Computed values

Sc₃RhGaAl₂Sn₂ (Amm2); r²SCAN; calculated energy band gap: 0.0 eV